1. PdSn3 [Cmce]: DFT-r2SCAN (remark: metallic, and in good metals electrons carry most of the heat) ratio of bulk modulus to shear modulus 2.44, longitudinal speed of sound 3.66 km/s, transverse elastic wave velocity vt 1.89 km/s, average elastic wave velocity vm 2.11 km/s, θD 221 K, lower limit of lattice thermal conductivity 0.51 W/m·K
2. Sr2CoB10 [Pbam]: DFT-r2SCAN PDOS(EF) of strontium 4d orbitals per eV per atom of Sr 0.014, PDOS(EF) of cobalt 3d orbitals per eV per atom of Co 0.22, PDOS(EF) of boron 2p orbitals per eV per atom of B 0.007
3. C11H12N2S [P-1]: r2SCAN+rVV10 average QTAIM atomic volume of C 9.4 Å^3, average QTAIM atomic volume of H 6.5 Å^3, average QTAIM atomic volume of N 13.4 Å^3, average QTAIM atomic volume of S 24.1 Å^3
4. Ba2AgSb2 [C2/m]: r2SCAN+rVV10 theoretical energy gap including spin-orbit interaction 0.00 eV
5. Sc6Hf2Zr [P-6m2]: DFT-r2SCAN unscreened plasma frequency 2.53 eV, √⟨v_F²⟩ 2.51 ×10⁵ m/s, λ × ρ0 20.2 ×10⁻¹⁶ Ω m², min. plasma freq. 0.70 eV, maximum plasma energy ħω_p 3.06 eV, ρλ product along the best axis 13.9 ×10⁻¹⁶ Ω m²
6. Ba3Ga4O9 [P-1]: DFT-r2SCAN mean Bader effective charge QB of Ba 1.61 e, mean Bader effective charge QB of Ga 1.89 e, mean Bader effective charge QB of O -1.38 e
7. CoSe2 [P-3m1]: r2SCAN+rVV10 optical dielectric constant (real part, 633 nm) 0.88, imaginary dielectric function ε2(633 nm) 17
8. K2LiFeH6 [P-3m1]: DFT-r2SCAN average QTAIM atomic volume of K 22.3 Å^3, average QTAIM atomic volume of Li 3.4 Å^3, average QTAIM atomic volume of Fe 11.4 Å^3, average QTAIM atomic volume of H 11.9 Å^3